Relaxed structures from a DFT study of the aqueous cleavage of the Si-O bond of Si(OSiH3)3-OSiH3 (a cluster model of SiO2) by H2PO4⁻; 3 further explicit waters

They can include metastable forms and fragments. Learned potentials proposed many of the starting structures.

The reactants' complex (20 H, 11 O, 1 P and 5 Si atoms, charge -1, singlet), relaxed in B3LYP-D4 in a continuum of water:
37
pbc="F F F"
Si 2.487 3.708 0.846
O 1.208 2.686 0.634
Si 0.67 1.236 0.172
O -0.221 1.36 -1.18
Si -1.628 2.067 -1.714
O 1.896 0.242 -0.13
Si 2.889 -1.004 0.291
O -0.286 0.646 1.361
Si -0.563 0.952 2.979
O -1.757 -3.24 1.142
P -1.669 -2.506 -0.165
O -2.125 -0.969 0.016
O -0.116 -2.423 -0.53
O -2.485 -3.023 -1.317
O -2.151 -1.743 -3.665
O 0.343 -1.075 -2.762
O 0.003 -2.667 3.13
H 2.478 4.72 -0.235
H 2.332 4.369 2.161
H 3.75 2.935 0.807
H -2.238 1.16 -2.708
H -1.295 3.366 -2.342
H -2.538 2.279 -0.566
H 2.379 -1.66 1.517
H 2.951 -1.969 -0.826
H 4.238 -0.451 0.553
H 0.635 0.579 3.762
H -1.732 0.14 3.37
H -0.851 2.394 3.153
H -1.54 -0.455 0.613
H 0.086 -1.936 -1.388
H -2.713 -0.954 -3.651
H -2.343 -2.212 -2.808
H -0.533 -1.238 -3.195
H 0.286 -0.169 -2.413
H 0.781 -2.286 2.698
H -0.624 -2.858 2.387

The products' complex (20 H, 11 O, 1 P and 5 Si atoms, charge -1, singlet), relaxed in B3LYP-D4 in a continuum of water:
37
pbc="F F F"
Si -0.039 0.634 3.335
O -0.14 1.2 1.794
Si -0.969 1.475 0.439
O -2.387 2.176 0.775
Si -4.003 1.913 0.981
O -0.12 2.444 -0.529
Si 1.358 3.133 -0.78
O 1.86 -0.445 -0.369
Si 3.211 -0.238 0.555
O -1.251 0.073 -0.358
P -1.469 -1.433 0.183
O -0.085 -2.002 0.425
O -2.148 -2.141 -1.06
O -2.42 -1.414 1.331
O -0.446 -2.564 -2.993
O 1.05 -0.245 -2.978
O 0.973 -3.991 -1.087
H 0.915 1.492 4.073
H 0.451 -0.762 3.322
H -1.373 0.695 3.979
H -4.684 3.22 0.84
H -4.253 1.361 2.332
H -4.498 0.971 -0.049
H 1.161 4.59 -0.958
H 1.962 2.557 -2.001
H 2.235 2.884 0.386
H 3.88 -1.538 0.823
H 4.122 0.641 -0.212
H 2.89 0.396 1.858
H 1.126 -1.044 -0.032
H -1.52 -2.294 -1.846
H 0.067 -1.719 -3.051
H 0.142 -3.162 -2.475
H 1.388 -0.242 -2.05
H 0.468 0.528 -3.033
H 0.614 -3.299 -0.475
H 1.931 -3.848 -1.093

An intermediate (20 H, 11 O, 1 P and 5 Si atoms, charge -1, singlet), relaxed in B3LYP-D4 in a continuum of water:
37
pbc="F F F"
Si 0.745 0.496 3.001
O -0.444 0.764 1.894
Si -0.541 0.685 0.237
O -2.185 1.267 0.229
Si -3.244 1.661 1.407
O -0.987 -0.753 -0.5
Si -2.441 -1.189 -1.161
O -0.044 1.989 -0.708
Si -0.979 3.185 -1.38
O 3.616 -0.454 -0.202
P 2.39 0.219 -0.714
O 1.985 -0.238 -2.168
O 2.642 1.778 -0.898
O 1.185 0.064 0.226
O 0.548 -3.069 -0.017
O 1.539 -2.769 -2.496
O 2.962 -2.662 1.294
H 0.162 0.839 4.322
H 1.927 1.36 2.769
H 1.167 -0.925 3.032
H -3.525 0.52 2.318
H -2.774 2.808 2.228
H -4.519 2.054 0.753
H -3.511 -1.307 -0.143
H -2.86 -0.252 -2.229
H -2.216 -2.526 -1.763
H -1.641 4.026 -0.356
H -1.978 2.645 -2.328
H -0.021 4.034 -2.133
H 1.81 -1.234 -2.302
H 1.76 2.223 -0.902
H 1.367 -2.91 0.51
H 0.087 -2.204 -0.057
H 0.833 -2.923 -3.143
H 1.144 -3 -1.61
H 3.255 -1.858 0.798
H 2.786 -2.345 2.193
